Computed values

Calculations on HfTaN (space group Pm) with r²SCAN yield a ΔHf of -1.24 eV/atom.
Calculations on Sr2TiRuO6 (space group I4/m) with GGA-PBEsol yield a ΔHf of -2.62 eV/atom.
As measured, Na2Te (cubic, Fm-3m) has a formation enthalpy of -334.7 kJ/mol (298 K). With LDA, we obtain for Na2Te (space group Pnma) (remark: doubtful: it includes the strain energy of another functional's geometry) a ΔHf of -0.89 eV/atom.
With vdW-DF, we obtain for Li2InGaO4 (space group C2/m) (remark: doubtful: it includes the strain energy of another functional's geometry) a ΔHf of -1.88 eV/atom.
Calculations on CuAu-type InGaP2 with PET-OMAD-S+D3(BJ) (machine-learned potential) yield a ΔHf of -0.24 eV/atom.
With PET-OMAD-S (machine-learned potential), we obtain for YSc6InN8 (space group Cmmm) a ΔHf of -1.75 eV/atom.
In the lab, YAlO3 (perovskite, Pnma) shows a formation enthalpy of -1813.4 kJ/mol, or -3.7589 eV/atom (298 K). With GGA-PBE, we obtain for YAlO3 (space group C2/m) a ΔHf of -3.13 eV/atom.
With PBE+D3(BJ), we obtain for BiSbSeTe2 (space group Cm) a ΔHf of -0.21 eV/atom.